Simulation summary

Crystal	Symmetry	System	Method	Remark	Result
CrHf2Pd	Fm-3m	-	DFT (PBEsol)	doubtful	avg. Fermi velocity vF 2.383 10⁵ m/s
CsCrSO6	P312	↑↑↓ spin order	DFT (PBEsol)	-	nearest-neighbor distance averaged over all atoms 1.840 Å
Ba2TlPCl2	P-6m2	+4.5% biaxial strain in the (0001) plane	DFT (r2SCAN)	-	calculated min. direct gap 0.598 eV
MgCoCu2B	P4/mmm	-	hybrid DFT (HSE06)	-	electronic density of states near the Fermi level (within about 0.2 eV) 0.300 states/eV per atom